Simulation summary

With HSE06, we obtain for Mg3CdO4 [I4/mmm] a calculated band gap of 2.80 eV.

Calculations on PoO(TeO3) [Pnma] with HSE06 yield a calculated band gap of 3.89 eV.

Calculations on Mg3Ga3N5 [P2/m] with HSE06 yield a calculated band gap of 2.37 eV.

With r2SCAN, we obtain for ScHf2N [P-3m1] a calculated band gap of 0.00 eV.

With r²SCAN+rVV10, we obtain for HgZn3Te4 [Pmn21] a calculated band gap of 1.18 eV.

Calculations on MgCu3 [R-3m] with r2SCAN yield a calculated band gap of 0.00 eV.

With HSEsol, we obtain for Ba2O(O2) [I41/amd] a calculated band gap of 3.40 eV.

Calculations on SrHgO2 [R-3m] with r2SCAN yield a calculated band gap of 2.85 eV.

Calculations on TaCu3Po3Se [R3m] with DD-r²SCANH with spin-orbit coupling yield a calculated band gap of 1.22 eV.

With r²SCAN+rVV10, we obtain for Ba2CaH6 [Cmce] a calculated band gap of 2.69 eV.

Calculations on wurtzite gallium arsenide [P63mc] with r2SCAN yield a calculated band gap of 0.91 eV. In the lab, GaAs (phase not stated) shows a band gap of 1.4 eV (n+ layer, rounded value).

Calculations on BiW2S4Cl3 [P312] with HSE06 yield a calculated band gap of 1.90 eV.

With r2SCAN, we obtain for MnAlN2 [I-42d] a calculated band gap of 0.00 eV.

With r2SCAN, we obtain for FeB3 [P21/m] a calculated band gap of 0.00 eV.

Calculations on In2Cr3O12 [Ia-3d] with HSE06 yield a calculated band gap of 3.67 eV.

With HSE06, we obtain for Cd2Au2O7 [Fd-3m] a calculated band gap of 1.25 eV.

Calculations on Co8UO4(SO4)7 [Cmm2] with r²SCAN+U yield a calculated band gap of 2.08 eV.

Calculations on ZrFe6Sn6 [P6/mmm] with r2SCAN yield a calculated band gap of 0.00 eV.

With HSE06, we obtain for CsTaTeO6 [P4122] a calculated band gap of 3.72 eV.

Calculations on Sr2Cu3NbO6 [P63/mcm] with HSE06 yield a calculated band gap of 2.83 eV.

Calculations on Y2ThSiON4 [I4/mcm] with HSE06 yield a calculated band gap of 3.04 eV.

With HSE06, we obtain for Li2ZnOsO6 [R3] a calculated band gap of 2.02 eV.

Calculations on BaAu2SnSe4 [I222] with HSE06 yield a calculated band gap of 1.42 eV.

Calculations on NbWCo2BC [Pmc21] with PBEsol yield a calculated band gap of 0.00 eV.